First-principles data

Task: estimate the r2SCAN+rVV10 result for a film of Fm-3m ThGe(100) on P6/mmm NbB₂(0001), fit 3.
Answer: work of separation 3.29 J/m^2, smallest cross-interface atomic separation 2.62 Å and junction contact potential -0.810 eV

Task: estimate the r2SCAN+rVV10 result for a film of R-3m CaCN₂(01-12) on Fm-3m Mg₂Si(110).
Answer: work of separation 0.679 J/m^2, smallest cross-interface atomic separation 2.13 Å and interface dipole potential step ΔV -0.782 eV

Q: What does r2SCAN+rVV10 with HSE06 band edges give for Fm-3m CaS(100)/Fdd2 PdF₄(100)?
A: The barrier height for holes going from CaS to PdF₄ is 1.24 eV and the barrier height for electrons going from PdF₄ to CaS is 1.68 eV.

Task: estimate the r2SCAN+rVV10 with HSE06 band edges result for Fm-3m KF(100)/4H SiC(11-20).
Answer: barrier height for holes going from KF to SiC -5.57 eV and barrier height for electrons going from SiC to KF -0.317 eV

Task: estimate the r2SCAN+rVV10 with HSE06 band edges result for P6₁ In₂Se₃(10-10)/F-43m GaAs(110).
Answer: barrier height for holes going from In₂Se₃ to GaAs -1.00 eV and barrier height for electrons going from GaAs to In₂Se₃ -0.444 eV

Q: What does DFT (r2SCAN) give for an IrSi contact to Ge(100)?
A: The interface energy E_int is 1.12 J/m^2.

Task: estimate the r2SCAN with hybrid band edges result for an a-Sr₀.₇Si₀.₃O₁.₃/GaN stack (remark: a learned potential made the glass; this method failed a lab check: barrier for electrons).
Answer: CBO (barrier for electrons) 1.97 eV

Task: estimate the r2SCAN+rVV10 result for a film of Pmmn Ag₃Sn(001) on I4/mmm Ca₄Sb₂O(001).
Answer: smallest cross-interface atomic separation 2.82 Å and interface dipole potential step ΔV 0.980 eV

Q: What does r2SCAN+rVV10 with HSE06 band edges give for Pbcm TlF(100)/F-43m ZnTe(110)?
A: The barrier height for holes going from TlF to ZnTe is -0.715 eV and the barrier height for electrons going from ZnTe to TlF is 0.746 eV.

Task: estimate the r2SCAN+rVV10 with HSE06 band edges result for Pnma Co₂Si(001) on a R-3 MgPdF₆(01-12) substrate (remark: this method failed a lab check: a barrier's change between two metals on one substrate).
Answer: electron Schottky barrier 0.894 eV and hole Schottky barrier 3.34 eV

Task: estimate the r2SCAN+rVV10 with HSE06 band edges result for R-3c TeO3(01-12) on Pm-3m TlCl(110).
Answer: barrier height for holes going from TeO₃ to TlCl -2.63 eV and barrier height for electrons going from TlCl to TeO₃ -1.75 eV

Q: What does r2SCAN with hybrid band edges give for an a-P₀.₇In₀.₃O₂.₂/GaN stack (remark: a learned potential made the glass)?
A: The VBO (barrier for holes) is 1.93 eV.

Q: What does r2SCAN+rVV10 with HSE06 band edges give for Pnma LaLuO3(100) on C2/m Al2O3(100)?
A: The barrier height for holes going from LaLuO₃ to Al₂O₃ is 0.359 eV and the barrier height for electrons going from Al₂O₃ to LaLuO₃ is 0.277 eV.

Q: What does r2SCAN+rVV10 give for Cmcm V2B3(111) on P-3m1 SnS2(0001)?
A: The smallest cross-interface atomic separation is 1.79 Å and the interface dipole potential step ΔV is -0.874 eV.

Task: estimate the r2SCAN+rVV10 with HSE06 band edges result for Ibam SiSe₂(110)/Amm2 BaTiO₃(100).
Answer: barrier height for holes going from SiSe₂ to BaTiO₃ 1.00 eV and barrier height for electrons going from BaTiO₃ to SiSe₂ 0.141 eV

Q: What does r2SCAN+rVV10 with HSE06 band edges give for P6₃/mmc Lu(10-10) on a P6₃/mmc YCuO₂(10-10) substrate (remark: this method failed a lab check: a barrier's change between two metals on one substrate)?
A: The electron Schottky barrier is 1.61 eV and the hole Schottky barrier is 2.32 eV.

Task: estimate the r2SCAN+rVV10 result for I4/mcm TlSe(110) on P-4m2 AlInAs2(100) [zincblende (110)].
Answer: work of separation 0.624 J/m^2, smallest cross-interface atomic separation 2.51 Å and interface dipole potential step ΔV -1.15 eV

Task: estimate the r2SCAN+rVV10 result for a film of Fm-3m TiN(100) on P6₃/mmc SrIn₂P₂(0001).
Answer: smallest cross-interface atomic separation 2.50 Å and interface dipole potential step ΔV -1.56 eV

Q: What does r2SCAN+rVV10 give for Fm-3m Al(111) on R-3m B6O(0001), fit 2 (remark: this method failed a lab check: work of separation)?
A: The work of separation is 2.49 J/m^2.

Task: estimate the HSE06 with spin–orbit coupling result for AlP/AlAs on GaAs0.375P0.625(001).
Answer: barrier height for electrons going from AlP to AlAs 0.214 eV, barrier height for holes going from AlP to AlAs -0.608 eV, calculated band gap of AlP 2.15 eV and calculated band gap of AlAs 1.76 eV

Task: estimate the r2SCAN+rVV10 result for a film of I-42d CuBS₂(110) on R-3m Sr₂NBr(10-14).
Answer: work of separation 0.662 J/m^2, smallest cross-interface atomic separation 1.77 Å and interface dipole potential step ΔV 1.29 eV

Q: What does r2SCAN+rVV10 give for the 2D heterostructure Bi₂Se₃/SiH?
A: The E_bind is 8.60 meV Å⁻², the interlayer separation is 2.65 Å and the potential step due to the interface dipole is 0.0345 eV.

Task: estimate the DFT (r2SCAN) result for HfNZr₂ in C222₁.
Answer: density 8.64 g cm⁻³, ΔE vs. competing phases 2 meV atom⁻¹, cohesive energy (E_coh) 6.68 eV per atom and DOS(E_F) 0.34 per eV per atom

Q: What does r2SCAN+rVV10 give for a film of I-42d AgAlTe₂(101) on P-3m1 BaMg₂P₂(0001)?
A: The work of separation is 0.662 J/m^2, the smallest cross-interface atomic separation is 2.44 Å and the interface dipole potential step ΔV is 1.04 eV.

Task: estimate the r2SCAN+rVV10 result for a film of Fm-3m Yb(111) on Pm-3m YB₆(111).
Answer: work of separation 1.87 J/m^2, smallest cross-interface atomic separation 2.51 Å and junction contact potential -1.42 eV

Q: What does DFT (r2SCAN) give for Pb₃Ir/a-SiO₂ (remark: a learned potential made the glass)?
A: The effective metal work function is 3.95 eV, the work function of the separated electrode is 3.85 eV and the unrelaxed interfacial separation energy per unit area is 0.123 J/m^2.

Task: estimate the r2SCAN+rVV10 with HSE06 band edges result for I-42m Cu₂CdSnS₄(001)/F-43m GaAs(110), fit 2.
Answer: barrier height for holes going from Cu₂CdSnS₄ to GaAs -0.355 eV and barrier height for electrons going from GaAs to Cu₂CdSnS₄ -0.591 eV

Task: estimate the r2SCAN+rVV10 result for a film of P6/mmm TaB₂(10-12) on P6₃/mmc Zr₂InN(10-10), fit 4.
Answer: work of separation 2.11 J/m^2, smallest cross-interface atomic separation 2.53 Å and junction contact potential 0.412 eV

Task: estimate the r2SCAN+rVV10 with HSE06 band edges result for Fm-3m CsH(100)/Fddd BaAu₂P₄(001).
Answer: barrier height for holes going from CsH to BaAu₂P₄ -0.804 eV and barrier height for electrons going from BaAu₂P₄ to CsH 1.65 eV

Task: estimate the r2SCAN+rVV10 result for a film of P4₂/m La₂Pd₂O₅(100) on P6₃/mmc WSe₂(0001).
Answer: work of separation 0.405 J/m^2, smallest cross-interface atomic separation 2.98 Å and interface dipole potential step ΔV -0.125 eV

Task: estimate the r2SCAN+rVV10 result for a film of P6₃/mmc Dy(10-10) on F-43m ZnSe(100) (remark: this method failed a lab check: work of separation).
Answer: work of separation 2.56 J/m^2

Q: What does r2SCAN+rVV10 with HSE06 band edges give for an Os(0001)/Zr-terminated SrZrO₃(010) (orthorhombic perovskite type) stack?
A: The electron Schottky barrier is 2.13 eV.